First-principles data

Ta2Nb3C5 (Immm), +1.5% uniaxial strain along [100], other dimensions held | DFT (PBE) | electronic density of states near the Fermi level (within about 0.2 eV) 0.359 states/eV per atom
In4 N5 Y1 (I4/m), using the YSc$_{4}$N$_{5}$ cell parameters | DFT (PBEsol) | CBM effective mass 0.14 m_e